B2GP-PLYP-D3(BJ)//ωB97X-D3(BJ) gives the gas-phase ion-pair formation e⁻ + SnMe2 → SnMe⁺ + CH3⁻ + e⁻ (remark: not checked against measurements) a thermochemical threshold energy at 0 K of 9.08 eV. r2SCAN ΔSCF on r2SCAN+rVV10 geometries predicts that a C atom (in a molecule with no bond to the surface; bonded to 3 H and N; one of 10 alike) of intact adsorbed Ta(NMe2)5 on amorphous SiO₂ surface with OH at an areal density of 4.1 nm⁻² (adsorbate coverage of 0.69 per nm²) (remark: its lab check passed, but had no case like this; one small patch, and a learned potential made the glass; the surface is metastable, as it has a lower form; at best metastable, as a reacted form is lower) has a core-level C 1s binding energy (from the vacuum level of the adsorbate-free surface, calibrated to one measured line) of 290.55 eV. HISS predicts that hydrogen interstitial (H_i) in amorphous In-Ga oxide with In:Ga = 1:5 (sample #1, 180 atoms) (remark: a learned potential made the glass; the activation energy is too high, to judge by measurements) has a long-range migration barrier from the deepest site (charge +1) of 1.44 eV. rev-vdW-DF2 predicts that the fragmentation of a C6 chain adsorbed on Si-terminated NiSi₂(111) into surface-bound CCCC and C2 (chain-C6: a chain of bare carbon atoms) (remark: the surface itself rearranges) has a C-C distance in the transition state (breaking bond) of 2.34 Å, a magnitude of the transition state's imaginary frequency (rigid slab) of 297 cm-1, a net Bader charge on the adsorbate in the transition state of -4.77 e and a zero-point correction to the forward barrier of -0.10 eV. LAK on r2SCAN geometries gives an In atom (bonded to 5 O at 2.09 to 2.17 Å) in amorphous ternary oxide containing indium and gallium in a mole ratio of 1 to 1 (pristine structure from quench run 1) (remark: such values missed their lab check, which had only other elements; a learned potential made the glass) a quadrupole coupling C_Q of ¹¹⁵In of 263 MHz. ωB97M-V//ωB97X-D3(BJ) gives the dissociation of gaseous SiH₃(OCH₂CF₃)⁻ into SiH₃⁻ and OCH₂CF₃ (remark: not checked against measurements; the ion is at best metastable) a dissociation energy at 0 K of 2.61 eV. HSE06 gives tetragonal Pt₅SiSb (P4/mmm, No. 123) (r2SCAN-optimized geometry) a ballistic conductance per area (across the (001) plane) of 0.543 ×10¹⁵ S/m², a ballistic conductance per area (across the (100) plane) of 0.362 ×10¹⁵ S/m², a ballistic conductance per area (across the (110) plane) of 0.408 ×10¹⁵ S/m², a ballistic conductance per area (across the (101) plane) of 0.427 ×10¹⁵ S/m² and a ballistic conductance per area (across the (111) plane) of 0.416 ×10¹⁵ S/m². RPBE ΔSCF on r2SCAN+rVV10 geometries gives a Sn atom (bonded to 4 N, and to 2 O of the surface) of intact adsorbed Sn(NMe2)4 on Mo(110)-(2×1) with 0.5 ML of O in threefold hollow sites (adsorbate coverage of 0.89 per nm²) (remark: not checked against measurements) a core-level Sn 3d5/2 binding-energy shift (relative to Sn bonded to 4 N in gaseous Sn(NMe2)4, after adding the adsorbate-free surface's work function) of -0.37 eV. transition-state theory on rev-vdW-DF2//r2SCAN+rVV10 gives the reaction O-H* + HfCl4 → O-HfCl3* + HCl on a-TiO₂ slab with 4.1 surface OH per nm² (surface cell area 1.46 nm², p = 10 Pa) (remark: this method missed its lab check on sticking probabilities; one patch of a glass that a learned potential made; with estimated vibrations) a Arrhenius activation energy of the reaction from the adsorbed state (250 °C) of 0.44 eV, a log10 of the rate constant of the reaction from the adsorbed state in s⁻¹ (250 °C) of 8.8, a log10 of the reverse rate constant in s⁻¹ (250 °C) of 11.0 and a log10 of the reaction probability per collision (250 °C) of 0.0. DD-r2SCAN predicts that F on C's site in C (Fd-3m) (in its lowest form at each charge) has a relaxation volume (charge 0) of 7.0 Å³, a slope of the formation energy with tensile biaxial strain in the (001) plane (charge 0) of -365 meV/%, a slope of the formation energy with tensile strain under uniaxial stress along [110] (charge 0, minimum over orientations) of -211 meV/% and a slope of the formation energy with tensile strain under uniaxial stress along [110] (charge 0, maximum over orientations) of -150 meV/%. ωB97M-V without VV10//ωB97X-D3(BJ) predicts that gaseous Ti(OiPr)4 (name: tetraisopropoxotitanium (TTIP)) has a dipole moment of 1.88 D. optB86b-vdW on r2SCAN geometries gives vacancy-mediated Si diffusion in trigonal ditantalum nitride (Ta₂N) (P3̄1m, No. 162) (replacing tantalum, with a tantalum-site vacancy as its partner) (remark: the same calculation in r2SCAN missed its lab check) an activation energy of diffusion at a fixed vacancy concentration of 2.39 eV. LDA on r2SCAN+rVV10 geometries gives the (213̄0) 180° domain wall in wurtzite Al₀.₅₈₃Sc₀.₄₁₇N (kinked IDB*, kink spacing 2½ cells, migrating by kink motion, single random configuration of 216 sites) (remark: not checked against measurements) a wall energy of 187 mJ/m². r²SCAN gives an In atom (with a share of the trapped electrons; neighbours O at 2.09, 2.10, 2.30 and 2.31 Å; nearest metal In at 2.74 Å; 2.71 Å from the defect) at interstitial H (charge -1; as a hydroxyl; nearest metals Zn at 2.5 Å, In at 2.7 Å, In at 2.7 Å, Zn at 3.1 Å and In at 3.3 Å) in amorphous InGaZnO4 of low density (5.24 g/cm³) (remark: such values missed their lab check, which had only other elements; a learned potential made the glass; it may ionize in a larger cell; metals trap two of the electrons, and in HSE06 such forms are almost never as stable as charge +1; includes a lasting rearrangement of the glass) a quadrupole coupling C_Q of ¹¹⁵In of -300 MHz and a field-gradient asymmetry η of 0.64. rev-vdW-DF2 predicts that the band of the skeletal bend at C bonded to Mo and O (mixed with the skeletal bend at Mo bonded to five C and O; skeletal bend at O bonded to C and Hf; the highest in wavenumber of 3 such; 2 modes per cell) at the reacting site after the step Mo(CO)6 → Mo(CO)5* + CO on hydroxyl-terminated monoclinic HfO₂(1̄11) with 2.3 terminal and 2.3 bridged OH per nm² (cell covering 1.3 square nanometres) (remark: such values missed their lab check in r2SCAN+rVV10; the product may have lower forms) has a harmonic wavenumber (intensity-weighted mean) of 529 cm-1. r²SCAN predicts that Hf replacing Li (Hf_Li) in rhombohedral lithium niobate (R3c, No. 161) (remark: this charge state isn't settled) has a distance from the Hf atom to its nearest neighbour, O (charge +2) of 2.00 Å and a displacement of the Hf atom from the lattice site (charge +2) of 0.03 Å. BEEF-vdW on rescaled rev-vdW-DF2 geometries predicts that substitutional N at a top-layer Al site of the Al-terminated Al₃Ti(110) surface (N shifts off the site during geometry optimization) (remark: the same calculation in rev-vdW-DF2 missed its lab check on pure metals) has a substitution energy (N taken from gaseous NH3 minus 3/2 H2, Al returned to solid Al) of 1.33 eV and a segregation energy (from the like site 5.4 Å deep, negative if this site is favored) of -0.40 eV. scalar-relativistic r2SCAN predicts that a two-atom system of uncharged Zr and Pb in free space (pair potential normalized to the Coulomb repulsion of the bare nuclei, lowest electronic state obtained) (remark: not checked against measurements; r2SCAN's free Zr atom has a configuration that isn't the lowest in CCSD(T); lacks spin-orbit coupling, which matters here) has a screening function (1.8 Å apart) of 0.000425, a screening function (2 Å apart) of 0.000170, a screening function (2.2 Å apart) of 2.39e-05, a screening function (2.4 Å apart) of -5.4e-05 and a screening function (2.6 Å apart) of -0.000101. LDA gives monoclinic (P21/c) Hf₀.₅Zr₀.₅O₂ where La and Y occupy 6.25% and 6.25% of the cation sites and compensating vacancies occupy 3.12% of the O sites (cell and ions relaxed to zero stress, single Hf₁₄Zr₁₄La₂Y₂O₆₂ SQS cell) (remark: not checked against measurements) a shortest edge of the pseudocubic cell of 5.109 Å, a middle edge of the pseudocubic cell of 5.196 Å and a longest edge of the pseudocubic cell of 5.252 Å. DD-PBE0 on HSE06 geometries predicts that Nb in an interstitial position (Nbᵢ) in silicon (Si) (charge 0, spin 1/2, about C3v symmetry, nucleus: Si with 4 Si at 2.32 to 2.48 Å and 1 Nb at 2.46 Å, 2.46 Å from the atom with the most spin, mean of 3 alike) (remark: sensitive to the k-mesh) has a net spin on the atom (in its Voronoi cell) of 0.024 electrons. PBEsol + Kubo-Greenwood predicts that randomly distributed C interstitials in hexagonal titanium (Ti) (P6₃/mmc, No. 194) (12.0 defects per 100 lattice sites, static lattice, directionally averaged) (remark: not checked against measurements) has a residual resistivity of 135 μΩ cm and a residual resistivity per defect concentration of 11 μΩ cm per % of sites. r2SCAN + dilute-defect thermodynamics gives Zr on Al's site in Al3Zr (I4/mmm) (site of multiplicity 4 and symmetry mmm., D023 structure) (remark: not checked against measurements) an effective (Arrhenius) formation energy at 300 °C (stoichiometric crystal) of 2.83 eV, an effective (Arrhenius) formation energy at 300 °C (0.2 at.% excess Al) of 4.94 eV and an effective (Arrhenius) formation energy at 300 °C (0.2 at.% excess Zr) of 1.19 eV. ωB97X-D3(BJ) gives gaseous Ti(NEtMe)⁺ (triplet, rearranged, cation of: (ethylmethylamido)titanium) a Ti-N distance of 1.858 Å. r2SCAN+rVV10//rev-vdW-DF2 gives adsorbed CH₃CHCH on ε-TaN(101̄1) (N termination) (remark: the same calculation in rev-vdW-DF2 missed its lab check) a formation energy (against CH4(g) and H2(g)) of 1.20 eV. RPBE predicts that hexagonal gallium nitride (GaN) (P6₃mc, No. 186) (wurtzite, [0001] tension at a fixed hydrostatic pressure of 8 GPa, other stress components relaxed, stress and strain relative to the hydrostatic state) has a true tensile stress (at 1% tensile strain) of 3.35 GPa, a true tensile stress (at 2.5% tensile strain) of 8.43 GPa, a true tensile stress (at 5% tensile strain) of 16.6 GPa, a true tensile stress (at 7.5% tensile strain) of 23.9 GPa, a true tensile stress (at 10% tensile strain) of 30.1 GPa and a true tensile stress (at 12.5% tensile strain) of 34.4 GPa. ωB97M-V//PBE0-D3(BJ) predicts that gaseous VBr2 has a ground-state spin multiplicity of 4. r2SCAN+rVV10 predicts that wurtzite GaN with Ca on 8.33% of the cation sites and Si on 8.33% of the cation sites ((0001) film at +2% biaxial strain, one quasi-random Ga40Ca4Si4N48 cell, single domain) (remark: this method missed its lab check) has a piezoelectric constant d33,f of a clamped film (along its normal) of 3.66 pm/V. r2SCAN on HSE06 geometries predicts that a vacancy of Ga next to a vacancy of P in zinc-blende GaP (F-43m) (charge -3, spin 1/2, about Cs symmetry, nucleus: Ga with 3 P at 2.42 to 2.53 Å and 1 Ga at 2.82 Å, 3.46 Å from the atom with the most spin, mean of 2 alike) has a net spin on the atom (in its Voronoi cell) of 0.048 electrons. ωB97X-D3(BJ) predicts that the reactant complex of the gas-phase reaction Al(CH3CH(CH3)O)(CH3)2 + cyclo[NHSiH2NHSiH2] → Al(NHSiH2NHSiH2CH3)(CH3CH(CH3)O)(CH3) (singlet; second reactant: a molecular model of a silazane ring of two Si; surface modeled: silicon nitride) has a total Hirshfeld charge on the first reactant's atoms of -0.25 e. LDA gives La-doped antipolar orthorhombic Pbca ZrO₂ with 6.25% La on the cation sites and 1.56% charge-compensating O vacancies on the O sites (cell and ions relaxed to zero stress, single Zr₃₀La₂O₆₃ SQS cell) (remark: not checked against measurements) a shortest edge of the pseudocubic cell of 5.015 Å, a middle edge of the pseudocubic cell of 5.075 Å and a longest edge of the pseudocubic cell of 5.235 Å. transition-state theory on ωB97M-V//r2SCAN+rVV10 predicts that the reaction N-H* + Hf(NO3)4 → N-Hf(NO3)3* + HNO3 at a full inhibitor layer of acetylacetone (enol) (bound by Hacac + NH2* → C5H7O2* + NH3; 3.4 per nm²), less one molecule per cell, on amorphous Si₃N₄, surface groups: 4.3 NH₂/nm² + 4.3 NH/nm² (surface cell area 1.16 nm², p = 10 Pa) (remark: not checked against measurements; from a constrained structure, not a true saddle; its edge-sharing tetrahedra may be unusually reactive; one patch of a glass that a learned potential made; the slab has a lower form; the true top may be higher; with estimated vibrations) has a log10 of the net rate per site in s⁻¹, ignoring competing reactions (150 °C) of -18.7, a log10 of the net rate per site in s⁻¹, ignoring competing reactions (250 °C) of -13.8 and a log10 of the net rate per site in s⁻¹, ignoring competing reactions (350 °C) of -12.2. ωB97M-V//ωB97X-D3(BJ) predicts that gaseous Ta(CH2Ph)Cl4 (name: (benzyl)tetrachlorotantalum) has a Ta 5d share of the extra electron's orbital in the relaxed anion of 73 %, a Cl 3p share of the extra electron's orbital in the relaxed anion of 18 %, a share of the extra electron's orbital in the relaxed anion that lies outside the free atoms' occupied shells of 6 % and a root-mean-square radius of the extra electron's orbital in the relaxed anion of 1.7 Å.